Computed values

formula, case, theory, remark, thermochemical threshold energy at 0 K [eV]
the gas-phase ion-pair formation e⁻ + Ge(hmds)2 → Ge(hmds)⁺ + hmds⁻ + e⁻, hmds: bis(trimethylsilyl)amido, r²SCAN-D4//ωB97X-D3(BJ), not checked against measurements, 6.59